r²SCAN+rVV10 predicts that rhombohedral NaCmPo2 [R-3m, #166] has an electron density of states mass of 1.3 m_e, an effective density of conduction states at 300 K of 3.8e+19 per cm³, a distance to the next conduction band of its spin of 0.01 eV, a hole mass of 0.60 m_e, a hole density of states mass of 0.94 m_e and an effective density of valence states at 300 K of 2.3e+19 per cm³.